crystal; case; theory; remark; initial-state O 1s core-level shift (CLS) from the mean O binding energy in the defect-free film [eV]; ΔE_B(O 1s, initial state) with respect to the same site in the defect-free cell [eV]
InGaZnO4 in the amorphous phase; "O atom (bonded to 1 In, 1 Ga and 1 Zn; 3.37 Å from the defect) at interstitial H (charge -1; as H on metal; nearest metals Zn at 1.6 Å, Ga at 1.9 Å, Zn at 2.7 Å, Zn at 3.0 Å and Zn at 3.6 Å)"; r²SCAN; "not checked against measurements; a learned potential made the glass; usually not the lowest form at this charge; without the cell's charged background, about 0.2 eV higher per unit of positive charge; with the core hole its sign may differ"; -0.32; 0.05